Simulation summary

Formula  Space group  Method  Remark  Computed band-gap energy [eV]
PbHf2GeO8  I-42m  an optimally tuned hybrid with spin-orbit coupling  -  3.02
K2MgSiTe4  I-42m  hybrid DFT (HSE06)  -  2.03
α′-tetraphosphorus triselenide  -  DD-r2SCANH with spin-orbit coupling  -  3.14
Y2O2(CO3)  C2/c  hybrid DFT (HSE06)  -  6.17
Er3TbBr6  P2/m, monoclinic  hybrid DFT (HSE06)  4f levels left out  1.31
BiRb3S3  P213, cubic  hybrid DFT (HSE06)  -  3.42
SnSr3SeS3  Pmn21, orthorhombic  hybrid DFT (HSE06)  -  0.82
K2Zn13Te14  Cmm2  hybrid DFT (HSE06)  -  0.00